{"compound": "AlB2N3", "space_group": "P-4m2", "system": "+1.5% biaxial strain in the (001) plane", "method": "HSE06 hybrid DFT", "a-axis lattice constant [angstrom]": 2.740, "lattice constant c [angstrom]": 11.74, "calculated density [g/cm^3]": 3.415, "average nearest-neighbor distance [angstrom]": 1.669, "shortest bond length from Al to its first coordination sphere [angstrom]": 1.817, "maximum first-shell bond length around aluminum [angstrom]": 1.826}
{"compound": "Sr4Sb2O", "space_group": "I4mm", "system": "+2% uniaxial strain along [001]", "method": "DFT (PBEsol)", "a-axis lattice constant [angstrom]": 4.898, "lattice constant c [angstrom]": 17.54, "calculated density [g/cm^3]": 4.814, "average nearest-neighbor distance [angstrom]": 2.851, "shortest bond length from O to its first coordination sphere [angstrom]": 2.462, "maximum first-shell bond length around oxygen [angstrom]": 2.592}
{"compound": "Cu2ZnSnS3Se", "space_group": "P1", "method": "r2SCAN meta-GGA", "a-axis lattice constant [angstrom]": 5.481, "b [angstrom]": 5.484, "lattice constant c [angstrom]": 6.709, "calculated density [g/cm^3]": 4.902, "average nearest-neighbor distance [angstrom]": 2.335, "shortest bond length from Sn to its first coordination sphere [angstrom]": 2.447}